Calculated properties

When O_i in a-In-Ga-Zn-O (In:Ga:Zn = 3:1:1) (at a site where it rests at charge 0 as a peroxide ion, with O bonded to Zn at 1.99 Å, In at 2.18 Å, and O bonded to In at 2.15 Å, In at 2.24 Å, In at 2.64 Å) is calculated with r2SCAN (remark: a learned potential made the glass; not checked against measurements, and a related check on crystals missed; one site in one model; includes a lasting rearrangement of the glass), the transition level above valence band (0/-2) is 0.75 eV.
We ran ωB97M-V//ωB97X-D3(BJ) on the homogeneous gas reaction in which AlH(CH3)2 and BBr3 swap ligands to yield AlH(CH3)Br and BBr2CH3 (remark: not checked against measurements) and found that its reaction enthalpy at 298 K is -120.5 kJ/mol, its Gibbs energy of reaction at 100 °C and 1 bar is -124.4 kJ/mol, its Gibbs energy of reaction at 200 °C and 1 bar is -125.3 kJ/mol, its Gibbs energy of reaction at 300 °C and 1 bar is -126.3 kJ/mol and its Gibbs energy of reaction at 400 °C and 1 bar is -127.1 kJ/mol.
When the V(O)–Si(Y) center in bixbyite yttrium oxide (charge -3, on the Y site with 6 O at 2.25 to 2.33 Å, atom: Y with 5 O at 2.28 to 2.34 Å and 1 Si at 2.82 Å, 2.4 Å from the defect) is calculated with HSE06 ΔSCF on r2SCAN geometries (remark: such values missed their lab check, which had only other elements), the core-level Y 3d binding-energy shift (relative to the same site in the perfect crystal) is -1.53 eV and the core-level Y 3d binding-energy shift (relative to the mean over Y's sites in the perfect crystal) is -1.45 eV.
When the breaking of the Sn-O bond in a cluster model of SnO2, Sn(OH)3-OSn(OH)3, on reaction with H3PO4 in the aqueous phase (no further explicit waters, etchant at 1 mol/L, a path on which the metal first binds the new group) is calculated with ωB97M-V/SMD//B3LYP-D4 (remark: this method missed its lab check; the metal has fewer neighbors than in many solids, so may react far more easily than its film; the metal may hold too few waters; ωB97M-V's barriers on metals are below measured ones; forms with a further bridge, which can be much lower, were left out), the Gibbs energy barrier at 25 °C (largest rise from the reactants or any minimum reached first) is 44.5 kJ/mol and the log10 of the Eyring rate per bond in s⁻¹ (25 °C, 1 mol/L of etchant) is 5.0.